DFT results

At the DFT-r2SCAN level, AgPdCl$_{2}$F$_{4}$ (P$\bar{1}$) shows a plasma frequency of 1.12 eV, a rms Fermi velocity of 1.71 ×10⁵ m/s, a resistivity times mean free path of 71.3 ×10⁻¹⁶ Ω m², a lowest plasma frequency of 0.75 eV, a highest plasma frequency of 1.54 eV and a resistivity times mean free path along best axis of 42.5 ×10⁻¹⁶ Ω m². According to DFT-r2SCAN, CoNiZn$_{2}$ intermetallic (Cmmm) has a plasma frequency of 5.10 eV, a rms Fermi velocity of 6.22 ×10⁵ m/s, a resistivity times mean free path of 13.0 ×10⁻¹⁶ Ω m², a lowest plasma frequency of 4.39 eV, a highest plasma frequency of 6.15 eV and a resistivity times mean free path along best axis of 9.59 ×10⁻¹⁶ Ω m². At the DFT-r2SCAN level, CoPd$_{5}$As (cobalt palladium arsenide) (P4/mmm) shows a plasma frequency of 4.66 eV, a rms Fermi velocity of 6.57 ×10⁵ m/s, a resistivity times mean free path of 16.3 ×10⁻¹⁶ Ω m², a lowest plasma frequency of 4.62 eV, a highest plasma frequency of 4.74 eV and a resistivity times mean free path along best axis of 16.1 ×10⁻¹⁶ Ω m². According to DFT-r2SCAN, LaRuGa$_{4}$ intermetallic (Pmma) has a plasma frequency of 3.43 eV, a rms Fermi velocity of 4.78 ×10⁵ m/s, a resistivity times mean free path of 20.9 ×10⁻¹⁶ Ω m², a lowest plasma frequency of 2.95 eV, a highest plasma frequency of 4.13 eV and a resistivity times mean free path along best axis of 14.8 ×10⁻¹⁶ Ω m². At the DFT-r2SCAN level, CaLaPt$_{5}$Ge$_{2}$ (calcium lanthanum platinum germanide) (P4/mmm) shows a plasma frequency of 3.22 eV, a rms Fermi velocity of 4.59 ×10⁵ m/s, a resistivity times mean free path of 24.5 ×10⁻¹⁶ Ω m², a lowest plasma frequency of 2.80 eV, a highest plasma frequency of 3.40 eV and a resistivity times mean free path along best axis of 21.6 ×10⁻¹⁶ Ω m². At the DFT-r2SCAN level, NaTl-type LiZn (Fd-3m) shows a plasma frequency of 8.09 eV, a rms Fermi velocity of 11.0 ×10⁵ m/s and a resistivity times mean free path of 8.47 ×10⁻¹⁶ Ω m². At the DFT-r2SCAN level, CoNi$_{2}$InC (cobalt nickel indium carbide) (P4/mmm) shows a plasma frequency of 3.48 eV, a rms Fermi velocity of 3.50 ×10⁵ m/s, a resistivity times mean free path of 15.6 ×10⁻¹⁶ Ω m², a lowest plasma frequency of 3.44 eV, a highest plasma frequency of 3.51 eV and a resistivity times mean free path along best axis of 15.2 ×10⁻¹⁶ Ω m². At the DFT-r2SCAN level, BaCu$_{2}$As$_{2}$ (barium copper arsenide) (P4/nmm) shows a plasma frequency of 4.31 eV, a rms Fermi velocity of 6.47 ×10⁵ m/s, a resistivity times mean free path of 18.1 ×10⁻¹⁶ Ω m², a lowest plasma frequency of 1.90 eV, a highest plasma frequency of 5.10 eV and a resistivity times mean free path along best axis of 13.1 ×10⁻¹⁶ Ω m². According to DFT-r2SCAN, Ag$_{2}$CoSn$_{3}$Se$_{8}$ (silver cobalt tin selenide) (R$\bar{3}$m) has a plasma frequency of 1.03 eV, a rms Fermi velocity of 2.23 ×10⁵ m/s, a resistivity times mean free path of 119 ×10⁻¹⁶ Ω m², a lowest plasma frequency of 1.00 eV, a highest plasma frequency of 1.04 eV and a resistivity times mean free path along best axis of 114 ×10⁻¹⁶ Ω m². According to DFT-r2SCAN, Zr$_{4}$SiC$_{2}$S (P$\bar{6}$m2) has a plasma frequency of 3.46 eV, a rms Fermi velocity of 4.07 ×10⁵ m/s, a resistivity times mean free path of 18.0 ×10⁻¹⁶ Ω m², a lowest plasma frequency of 2.31 eV, a highest plasma frequency of 3.91 eV and a resistivity times mean free path along best axis of 14.1 ×10⁻¹⁶ Ω m². At the DFT-r2SCAN level, Ca$_{8}$In intermetallic (I4/mmm) shows a plasma frequency of 2.98 eV, a rms Fermi velocity of 4.43 ×10⁵ m/s, a resistivity times mean free path of 26.7 ×10⁻¹⁶ Ω m², a lowest plasma frequency of 2.89 eV, a highest plasma frequency of 3.13 eV and a resistivity times mean free path along best axis of 24.8 ×10⁻¹⁶ Ω m². According to r2SCAN+rVV10, δ-PtBi$_{2}$ has a plasma frequency of 4.75 eV, a rms Fermi velocity of 7.34 ×10⁵ m/s, a resistivity times mean free path of 17.4 ×10⁻¹⁶ Ω m², a lowest plasma frequency of 4.40 eV, a highest plasma frequency of 5.03 eV and a resistivity times mean free path along best axis of 16.2 ×10⁻¹⁶ Ω m².